AgSc2AsSe2 (I-4m2) by DFT-LDA → bulk modulus K 61 GPa
In4AlPAs4 (Imm2) by DFT (PBEsol) → bulk modulus K 61 GPa
In4C3 (R-3m) by DFT (PBEsol) → bulk modulus K 107 GPa
Sr4PbTe3Se2 (Cm) by MACE-MPA-0 (machine-learned potential) → bulk modulus K 37 GPa
Y2AsO2 (I4/mmm) by r2SCAN meta-GGA → bulk modulus K 83 GPa
MgAuZn2 (I4/mmm) by DFT (PBEsol) → bulk modulus K 96 GPa
Zr2ZnC (R-3m) by DFT (PBEsol) → bulk modulus K 120 GPa
Ir3In2Al (P4/mmm) by PET-OMAD-S (machine-learned potential) → bulk modulus K 198 GPa
SiSn (Pmma) by DFT (PBEsol) → bulk modulus K 60 GPa
La2In2Se5S (Cm) by r2SCAN+D3(BJ) → bulk modulus K 34 GPa
YNiMnZn (R3m) by SevenNet-l3i5 (machine-learned potential) (remark: doubtful: it relaxed to a cell whose proportions differ from the given one's by over 8%) → bulk modulus K 90 GPa
Sr2Zn4InGaGe2 (Amm2) by PET-OMAD-S (machine-learned potential) → bulk modulus K 56 GPa